Simulation summary

Crystal; Symmetry; Theory; Remark; Daylight transmittance of a 10 nm film of the metal from dynamical mean-field theory [%]; PM-phase bandgap E_g in the DMFT calculation of optical spectra [eV]; DMFT optical conductivity integrated up to 0.5 eV, normalized to the band-structure value [%]; DMFT absorption coefficient at 5000 nm [per μm]; DMFT reflectance at 5000 nm [%]; Share of incident solar energy absorbed by a flat surface in DMFT [%]
ErMn2Ge2; I4/mmm; r2SCAN+DMFT at 600 K with a fixed double counting; 4f levels left out; 28; 0.0; 58; 17.8; 75; 50